Computed values

1. NbCo2Zn (Fm-3m): DFT (LDA) (remark: doubtful) volume per atom 12 Å^3/atom
2. Cd2MnCl6 (P-31m): optPBE-vdW volume per atom 25 Å^3/atom
3. NiCu$_{2}$Mo (#123): MACE-MPA-0 (machine-learned potential) (remark: doubtful: it relaxed to a cell whose proportions differ from the given one's by over 8%) volume per atom 13 Å^3/atom
4. Zn$_{2}$MgSSe$_{2}$ (#8): r2SCAN+D3(BJ)-ATM volume per atom 22 Å^3/atom
5. PdV (#51): optPBE-vdW volume per atom 14 Å^3/atom
6. GaZn$_{2}$Nb (#123), uniaxial strain ε = -2.25% along [100]: PET-OMat-S (machine-learned potential) volume per atom 15 Å^3/atom
7. Sn$_{2}$Sc$_{2}$La$_{2}$N (#139): rSCAN volume per atom 25 Å^3/atom
8. Zr$_{2}$CaTeO$_{8}$ (#65), -3% equibiaxial strain in (001): SevenNet-l3i5+D3(BJ) (machine-learned potential) volume per atom 13 Å^3/atom